| Crystal | Space group | Functional | Result |
|---|---|---|---|
| Ag6ZnGa8 | R-3 | r2SCAN meta-GGA | mean Bader charge (Ag) -0.15 e; mean Bader charge (Zn) 0.30 e; mean Bader charge (Ga) 0.07 e |
| Ca4SbNTe | Cmcm | r2SCAN+rVV10 | field gradient Vzz (Sb) -5.74 ×10²¹ V/m²; field gradient's asymmetry (Sb) 0.20; quadrupole coupling size (Sb) 75.4 MHz; highest NQR line (Sb) 22.4 MHz; field gradient Vzz (N) 1.50 ×10²¹ V/m²; field gradient's asymmetry (N) 0.05 |
| FrKTe4 (francium potassium telluride) | #123 | HSE06 hybrid DFT | calculated band gap 0.00 eV |
| Ba-La-Zn compound BaLa5Zn6 | #65 | r2SCAN meta-GGA | nearest neighbours (La–Zn) 3.18 Å; nearest neighbours (Ba–Zn) 3.37 Å |
| Er2Co12P7 (erbium cobalt phosphide) | #174 | r2SCAN meta-GGA | electrons per atom (filled shells, Er 5d) 2.5; electrons per atom (filled shells, Co 3d) 7.9; band centre from the Fermi level (filled shells, Co 3d) -2.26 eV; electrons per atom (filled shells, P 3p) 3.7; band centre from the Fermi level (filled shells, P 3p) -5.52 eV |
| CeB2O4F | #61 | r2SCAN+U | bulk modulus 88 GPa |
| PuPd2Si2 (plutonium palladium silicide) | #139 | r2SCAN meta-GGA | calculated band gap 0.00 eV |
| BaSi2TeO8 | C2/m | r2SCAN meta-GGA | electrons per atom (filled shells, Ba 5p) 5.9; band centre from the valence band top (filled shells, Ba 5p) -10.04 eV; electrons per atom (filled shells, Si 3p) 0.9; band centre from the valence band top (filled shells, Si 3p) -4.41 eV; electrons per atom (filled shells, Te 5s) 0.7; band centre from the valence band top (filled shells, Te 5s) -11.28 eV |
| La7Pd5In6Ge3 (lanthanum palladium indium germanide) | #174 | r2SCAN meta-GGA | nearest neighbours (Pd–Ge) 2.55 Å; nearest neighbours (Pd–In) 2.79 Å; nearest neighbours (La–Pd) 3.07 Å; nearest neighbours (La–Ge) 3.16 Å |
| Li2PtSb | F-43m | r2SCAN meta-GGA | bulk modulus 89 GPa |
| C15H19ClN2Pd | #2 | r2SCAN+rVV10 | electrons per atom (filled shells, C 2p) 2.8; band centre from the valence band top (filled shells, C 2p) -5.48 eV; electrons per atom (filled shells, Cl 3p) 5.6; band centre from the valence band top (filled shells, Cl 3p) -2.56 eV |
| Ca5PdIn4 | P4/mmm | r2SCAN meta-GGA | colour CIELAB (L*) 82; colour CIELAB (a*) 6; colour CIELAB (b*) 8; colour CIELAB (C*) 9 |